crystal, symmetry, functional, result
Pb2CO3Cl2, P4/mbm, r²SCAN, Pb 6s orbital occupancy per atom 1.9; Pb 6s-band center vs. VBM (occupied states) -5.44 eV; Pb 6p orbital occupancy per atom 0.9; Pb 6p-band center vs. VBM (occupied states) -2.91 eV; C 2p orbital occupancy per atom 1.4; C 2p-band center vs. VBM (occupied states) -5.99 eV
Ni6Y3Si2, Im-3m, r²SCAN, unscreened plasma energy of the conduction electrons 1.52 eV; lowest volume plasmon energy E_p 15.25 eV; −ε′/ε″ (633 nm) 0.45; fraction of incident sunlight absorbed by an opaque specimen 40 %; visible light transmittance of a 10 nm film 23 %; average interband contribution to Im(ε) in the 800–2500 nm range 42
AgAl7, P-1, r²SCAN, reflectivity (450 nm) 85 %; reflectivity (550 nm) 84 %; reflectivity (633 nm) 82 %; reflectivity (650 nm) 82 %
VCa2F8, C2/m, r2SCAN+U, bulk elastic modulus 75 GPa
Sn5Ru3Y2, Ibam, r²SCAN, zz component of the Y electric-field-gradient tensor in its principal axis system 4.88 ×10²¹ V/m²; electric field gradient asymmetry η at the yttrium nucleus 0.33
Sn3AuCu, P-1, r²SCAN, NN Cu–Cu separation 2.59 Å; minimum Cu–Sn interatomic distance 2.72 Å; minimum Au–Sn interatomic distance 2.84 Å
CaWP2O8, C2/m, r2SCAN+U, ΔE to next VB (same spin) 0.59 eV
Y4GeSb2Se, P2/m, r2SCAN+rVV10, minimum Y–Ge interatomic distance 2.90 Å; minimum Y–Se interatomic distance 2.97 Å; minimum Y–Sb interatomic distance 3.03 Å
Mg2Ba2As3, C2/m, r2SCAN+rVV10, Ba 5p orbital occupancy per atom 6.0; Ba 5p-band center vs. VBM (occupied states) -13.44 eV; As 4s orbital occupancy per atom 1.8; As 4s-band center vs. VBM (occupied states) -10.08 eV; As 4p orbital occupancy per atom 4.8; As 4p-band center vs. VBM (occupied states) -2.04 eV
MnNa3F7, Cm, HSE, maximum absolute local magnetic moment on Mn (atomic-sphere integration) 2.54 Bohr magnetons
ZrTaCo2Ir2Zn2, P-4m2, r²SCAN, perceptual lightness L* 75; a* -3; b* coordinate in CIELAB colour space 3; C*_ab 4
rock-salt SnSb, Fm-3m, r2SCAN+rVV10, real part of the dielectric constant at a wavelength of 633 nm -34; imaginary dielectric function ε_2(633 nm) 26